Crystal  Space group  Case  Theory  Remark  Result
hexagonal GaPtSc  P6̄m2, hexagonal  -  r2SCAN  -  average DOS within approximately ±0.4 eV of the Fermi level 0.538 states/eV per atom
(010)-oriented monoclinic B₄PAs₂Sb surface  Cm, monoclinic  3.4 Å film  HSE06  -  EA 3.93 eV
rhombohedral TaS₂  R3̄m, rhombohedral  Ga(Ta) center, 1 in 8  r2SCAN  doubtful: it includes the strain energy of another functional's geometry  substitution energy E_sub 2.10 eV
(100)-oriented orthorhombic Ga₃Pd surface  Cmcm, orthorhombic  5.1 Å film  PET-MAD-S 1.6 (machine-learned potential)  -  E_surf 0.93 J/m2
(112̄0)-oriented rhombohedral ScYAsTe surface  R3m, rhombohedral  6.0 Å film  r2SCAN+D3(BJ)-ATM  -  E_surf 1.24 J/m2
cubic Y₂O₃  Ia3̄, cubic  Nb(Y) center (site 1 of 2), 1 in 16  r2SCAN  -  substitution energy E_sub 4.65 eV
trigonal CoFeSi  P3̄m1, trigonal  -  PBEsol  -  average DOS within approximately ±0.4 eV of the Fermi level 0.784 states/eV per atom; spin polarisation in the vicinity of the Fermi level -30.13 %; largest atomic spin magnetic moment 2.640 μ_B; energy relative to the composition-weighted average of Fe₂Si and Co₂Si in their P3̄m1 forms -2.679 meV atom⁻¹
Al₄Ir₂Mn  -  (0001) slab, about 13 Å thick (on the ordered crystal's own axes), with In for the outermost Al  r2SCAN  -  net spin moment 0.48 Bohr magnetons per atom
tetragonal AlPt₃  P4/mbm, tetragonal  Bi(Pt) center (site 3 of 3), 1 in 24  HSE06  doubtful: a label or description may not fit the structure that was computed  substitution energy E_sub 1.04 eV
(001)-oriented monoclinic AgCoY₄ surface  C2/c, monoclinic  11.6 Å film  PBEsol  -  E_surf 1.30 J/m2
orthorhombic Ag₁₄PdPt  Amm2, orthorhombic  -  r2SCAN  -  lattice constant a 9.455 angstrom; b 5.815 angstrom; unit-cell edge length c 9.874 angstrom
SrAu2Al2  I4/mmm  (100) surface, 6.5 Å film  r2SCAN  -  mean distance to the closest neighbouring atom 2.696 angstrom; film thickness measured between the outermost atomic centers 4.190 angstrom; shortest nearest-neighbor distance 2.528 angstrom
monoclinic Mo₄W₂NbTa₂  C2/m, monoclinic  -  vdW-DF-cx  doubtful: it includes the strain energy of another functional's geometry  enthalpy of formation -0.13 eV/atom
monoclinic Cd₂MgTe₃  Cm, monoclinic  V(Te)⁰ center (site 5 of 6), 36-atom cell, from the pure elements  PBEsol+D3(BJ)  doubtful: it includes the strain energy of another functional's geometry  ΔEf 3.18 eV
trigonal Ni₃PtSi₅  P3m1, trigonal  Pd(Ni) center (next to 1 Pt and 7 Si), 1 in 12  r2SCAN  -  average DOS within approximately ±0.4 eV of the Fermi level 0.283 states/eV per atom
orthorhombic In₃B₂PAs₄  Imm2, orthorhombic  -  r2SCAN+D4  doubtful: it includes the strain energy of another functional's geometry  enthalpy of formation 0.04 eV/atom